Simulation summary

Crystal  Symmetry  Functional  Remark  E_mix (ref. SmN and LaN, both Fm-3m) [meV per atom]
LaSmN2  P4/mmm  DFT (LDA)  doubtful: it includes the strain energy of another functional's geometry  67.02
LaSm3N4  Pm-3m  r2SCAN+SOC  doubtful: it includes the strain energy of another functional's geometry  -36.24